DFT results

Calculations on MoOF2_ads on molybdenum (321) with rev-vdW-DF2 (remark: some starts fell apart, so it may be short-lived) yield a shortest adsorbate-surface Mo-Mo bond length of 2.47 angstrom, a minimum adsorbate–surface F–Mo distance of 2.13 angstrom, a minimum adsorbate–surface O–Mo distance of 2.01 angstrom, a r_max(Mo–F), adsorbate-internal bonds of 2.11 angstrom and a r(Mo–O) within the adsorbate of 1.98 angstrom.
Calculations on MoO2(NH3)Cl* on the Mo/N-terminated β-Mo2N(001) surface with rev-vdW-DF2 (remark: some starts fell apart, so it may be short-lived) yield a shortest adsorbate-surface Mo-Mo bond length of 2.73 angstrom, a minimum adsorbate–surface Cl–Mo distance of 2.50 angstrom, a minimum adsorbate–surface O–Mo distance of 1.99 angstrom, a r(Mo–Cl) within the adsorbate of 2.51 angstrom, a r(Mo–N) within the adsorbate of 2.30 angstrom and a r_max(N–H), adsorbate-internal bonds of 1.03 angstrom.